{"formula": "gas-phase reaction SiF3(OMe) → SiF2(OMe) + F", "xc": "r2SCAN-D4//PBE0-D3(BJ)", "bond dissociation enthalpy, ΔH_298 [kJ mol⁻¹]": 665.0}
{"formula": "the gas-phase reaction Co(dmp)2 → Co(dmp) + dmp", "case": "dmp: 3-dimethylaminopropyl", "xc": "ωB97M-V//PBE0-D3(BJ)", "remark": "not checked against measurements; a ground state's spin is unsure", "bond dissociation enthalpy, ΔH_298 [kJ mol⁻¹]": 308.9, "reaction Gibbs free energy at 298 K and 1 bar [kJ mol⁻¹]": 232, "reaction Gibbs free energy at 500 K and 1 bar [kJ mol⁻¹]": 180, "reaction Gibbs free energy at 700 K and 1 bar [kJ mol⁻¹]": 128}
{"formula": "gas-phase reaction BiH3 → BiH2 + H", "xc": "PBE0-D3(BJ)", "remark": "not checked against measurements", "bond dissociation enthalpy, ΔH_298 [kJ mol⁻¹]": 238.8, "entropy change of the reaction at 298 K and 1 bar [J/(mol K)]": 116}
{"formula": "gas-phase reaction Y(OMe)3 → Y(OMe)2 + OMe", "xc": "CCSD(T)//PBE0-D3(BJ)", "remark": "not checked against measurements", "bond dissociation enthalpy, ΔH_298 [kJ mol⁻¹]": 462.6}
{"formula": "gas-phase reaction SiF3(OtBu) → SiF2(OtBu) + F", "xc": "PBE0-D3(BJ)", "bond dissociation enthalpy, ΔH_298 [kJ mol⁻¹]": 657.0, "entropy change of the reaction at 298 K and 1 bar [J/(mol K)]": 149}
{"formula": "the gas-phase reaction BiMe2(OEt) → BiMe2 + OEt", "xc": "PBE0-D3(BJ)", "remark": "not checked against measurements", "bond dissociation enthalpy, ΔH_298 [kJ mol⁻¹]": 234.9, "entropy change of the reaction at 298 K and 1 bar [J/(mol K)]": 180}
{"formula": "gas-phase reaction PH2(tBu) → PH2 + tBu", "xc": "PBE0-D3(BJ)", "bond dissociation enthalpy, ΔH_298 [kJ mol⁻¹]": 259.8, "entropy change of the reaction at 298 K and 1 bar [J/(mol K)]": 184}
{"formula": "gas-phase reaction SbMe2(nPr) → SbMe2 + nPr", "xc": "ωB97M-V//PBE0-D3(BJ)", "bond dissociation enthalpy, ΔH_298 [kJ mol⁻¹]": 235.1, "reaction Gibbs free energy at 298 K and 1 bar [kJ mol⁻¹]": 181, "reaction Gibbs free energy at 500 K and 1 bar [kJ mol⁻¹]": 142, "reaction Gibbs free energy at 700 K and 1 bar [kJ mol⁻¹]": 104}
{"formula": "gas-phase reaction SnMe3(SiH3) → SnMe2(SiH3) + Me", "xc": "CCSD(T)//PBE0-D3(BJ)", "bond dissociation enthalpy, ΔH_298 [kJ mol⁻¹]": 285.1}
{"formula": "gas-phase reaction Cu(OAc)2 → Cu(OAc) + OAc", "xc": "r2SCAN-D4//PBE0-D3(BJ)", "remark": "not checked against measurements", "bond dissociation enthalpy, ΔH_298 [kJ mol⁻¹]": 371.9}
{"formula": "the gas-phase reaction MoCl → Mo + Cl", "xc": "ωB97M-V//PBE0-D3(BJ)", "bond dissociation enthalpy, ΔH_298 [kJ mol⁻¹]": 376.4, "reaction Gibbs free energy at 298 K and 1 bar [kJ mol⁻¹]": 350, "reaction Gibbs free energy at 500 K and 1 bar [kJ mol⁻¹]": 332, "reaction Gibbs free energy at 700 K and 1 bar [kJ mol⁻¹]": 313}
{"formula": "gas-phase reaction SeMe(hmds) → SeMe + hmds", "case": "hmds: bis(trimethylsilyl)amido", "xc": "ωB97M-V//PBE0-D3(BJ)", "remark": "not checked against measurements", "bond dissociation enthalpy, ΔH_298 [kJ mol⁻¹]": 257.4, "reaction Gibbs free energy at 298 K and 1 bar [kJ mol⁻¹]": 198, "reaction Gibbs free energy at 500 K and 1 bar [kJ mol⁻¹]": 158, "reaction Gibbs free energy at 700 K and 1 bar [kJ mol⁻¹]": 119}
{"formula": "gas-phase reaction Ge(mmp)2 → Ge(mmp) + mmp", "case": "mmp: 1-methoxy-2-methyl-2-propoxo", "xc": "ωB97M-V//PBE0-D3(BJ)", "remark": "not checked against measurements", "bond dissociation enthalpy, ΔH_298 [kJ mol⁻¹]": 406.5, "reaction Gibbs free energy at 298 K and 1 bar [kJ mol⁻¹]": 339, "reaction Gibbs free energy at 500 K and 1 bar [kJ mol⁻¹]": 292, "reaction Gibbs free energy at 700 K and 1 bar [kJ mol⁻¹]": 245}
{"formula": "gas-phase reaction Ru(acac)3 → Ru(acac)2 + acac", "case": "acac: acetylacetonato", "xc": "r2SCAN-D4//PBE0-D3(BJ)", "remark": "not checked against measurements", "bond dissociation enthalpy, ΔH_298 [kJ mol⁻¹]": 325.0}
{"formula": "gas-phase reaction MgClBr → MgCl + Br", "xc": "ωB97M(2)//PBE0-D3(BJ)", "remark": "not checked against measurements", "bond dissociation enthalpy, ΔH_298 [kJ mol⁻¹]": 389.1}
{"formula": "gas-phase reaction Zr(NMe2) → Zr + NMe2", "xc": "ωB97M-V//PBE0-D3(BJ)", "remark": "not checked against measurements; a ground state's spin is unsure; spin-orbit coupling is treated only roughly", "bond dissociation enthalpy, ΔH_298 [kJ mol⁻¹]": 328.4, "reaction Gibbs free energy at 298 K and 1 bar [kJ mol⁻¹]": 289, "reaction Gibbs free energy at 500 K and 1 bar [kJ mol⁻¹]": 262, "reaction Gibbs free energy at 700 K and 1 bar [kJ mol⁻¹]": 234}
{"formula": "the gas-phase reaction GaMe(OH)2 → GaMe(OH) + OH", "xc": "CCSD(T)//PBE0-D3(BJ)", "remark": "not checked against measurements", "bond dissociation enthalpy, ΔH_298 [kJ mol⁻¹]": 445.3}
{"formula": "gas-phase reaction GeMe3(dmae) → GeMe3 + dmae", "case": "dmae: 2-dimethylaminoethoxo", "xc": "r2SCAN-D4//PBE0-D3(BJ)", "remark": "not checked against measurements", "bond dissociation enthalpy, ΔH_298 [kJ mol⁻¹]": 341.9}
{"formula": "gas-phase reaction GeMe3(SH) → GeMe3 + SH", "xc": "r2SCAN-D4//PBE0-D3(BJ)", "remark": "not checked against measurements", "bond dissociation enthalpy, ΔH_298 [kJ mol⁻¹]": 338.9}
{"formula": "gas-phase reaction MoOF3 → MoF3 + O", "xc": "ωB97M(2)//PBE0-D3(BJ)", "remark": "not checked against measurements", "bond dissociation enthalpy, ΔH_298 [kJ mol⁻¹]": 601.9}
{"formula": "gas-phase reaction TiCl3(NEt2) → TiCl3 + NEt2", "xc": "r2SCAN-D4//PBE0-D3(BJ)", "remark": "not checked against measurements", "bond dissociation enthalpy, ΔH_298 [kJ mol⁻¹]": 307.0}
{"formula": "gas-phase reaction Cu(nacnac)(OH2) → Cu(nacnac) + H2O", "case": "nacnac: N,N'-dimethyl-2,4-pentanediiminato", "xc": "ωB97M-V//PBE0-D3(BJ)", "remark": "this method missed its lab check", "bond dissociation enthalpy, ΔH_298 [kJ mol⁻¹]": 29.8, "reaction Gibbs free energy at 298 K and 1 bar [kJ mol⁻¹]": -3, "reaction Gibbs free energy at 500 K and 1 bar [kJ mol⁻¹]": -27, "reaction Gibbs free energy at 700 K and 1 bar [kJ mol⁻¹]": -51}
{"formula": "gas-phase reaction Ge(iPr)4 → Ge(iPr)3 + iPr", "xc": "r2SCAN-D4//PBE0-D3(BJ)", "bond dissociation enthalpy, ΔH_298 [kJ mol⁻¹]": 263.4}
{"formula": "the gas-phase reaction TiCl4(PH3) → TiCl4 + PH3", "xc": "ωB97M-V//PBE0-D3(BJ)", "remark": "not checked against measurements", "bond dissociation enthalpy, ΔH_298 [kJ mol⁻¹]": 13.5, "reaction Gibbs free energy at 298 K and 1 bar [kJ mol⁻¹]": -27, "reaction Gibbs free energy at 500 K and 1 bar [kJ mol⁻¹]": -55, "reaction Gibbs free energy at 700 K and 1 bar [kJ mol⁻¹]": -83}
{"formula": "gas-phase reaction AgCl(NMe3) → AgCl + NMe3", "xc": "r2SCAN-D4//PBE0-D3(BJ)", "remark": "not checked against measurements", "bond dissociation enthalpy, ΔH_298 [kJ mol⁻¹]": 141.0}
{"formula": "gas-phase reaction Si(OMe)3(Me-amd) → Si(OMe)2(Me-amd) + OMe", "case": "Me-amd: N,N'-dimethylacetamidinato", "xc": "ωB97M-V//PBE0-D3(BJ)", "remark": "not checked against measurements", "bond dissociation enthalpy, ΔH_298 [kJ mol⁻¹]": 457.7, "reaction Gibbs free energy at 298 K and 1 bar [kJ mol⁻¹]": 404, "reaction Gibbs free energy at 500 K and 1 bar [kJ mol⁻¹]": 365, "reaction Gibbs free energy at 700 K and 1 bar [kJ mol⁻¹]": 327}
{"formula": "gas-phase reaction Ta(NtBu)Br3 → Ta(NtBu)Br2 + Br", "xc": "ωB97M(2)//PBE0-D3(BJ)", "bond dissociation enthalpy, ΔH_298 [kJ mol⁻¹]": 414.2}
{"formula": "gas-phase reaction SnH3(NCO) → SnH3 + NCO", "xc": "ωB97M-V//PBE0-D3(BJ)", "remark": "not checked against measurements", "bond dissociation enthalpy, ΔH_298 [kJ mol⁻¹]": 376.7, "reaction Gibbs free energy at 298 K and 1 bar [kJ mol⁻¹]": 335, "reaction Gibbs free energy at 500 K and 1 bar [kJ mol⁻¹]": 304, "reaction Gibbs free energy at 700 K and 1 bar [kJ mol⁻¹]": 274}
{"formula": "gas-phase reaction SiPh(OMe)3 → SiPh(OMe)2 + OMe", "xc": "r2SCAN-D4//PBE0-D3(BJ)", "remark": "not checked against measurements", "bond dissociation enthalpy, ΔH_298 [kJ mol⁻¹]": 474.3}
{"formula": "the gas-phase reaction PMeCl2 → PCl2 + Me", "xc": "r2SCAN-D4//PBE0-D3(BJ)", "bond dissociation enthalpy, ΔH_298 [kJ mol⁻¹]": 268.0}
{"formula": "gas-phase reaction Pd(allyl)(hfac) → Pd(allyl) + hfac", "case": "hfac: hexafluoroacetylacetonato", "xc": "ωB97M(2)//PBE0-D3(BJ)", "remark": "not checked against measurements", "bond dissociation enthalpy, ΔH_298 [kJ mol⁻¹]": 438.6}
{"formula": "the gas-phase reaction Ti(iBu)(NMe2)3 → Ti(NMe2)3 + iBu", "xc": "ωB97M-V//PBE0-D3(BJ)", "bond dissociation enthalpy, ΔH_298 [kJ mol⁻¹]": 251.6, "reaction Gibbs free energy at 298 K and 1 bar [kJ mol⁻¹]": 192, "reaction Gibbs free energy at 500 K and 1 bar [kJ mol⁻¹]": 150, "reaction Gibbs free energy at 700 K and 1 bar [kJ mol⁻¹]": 108}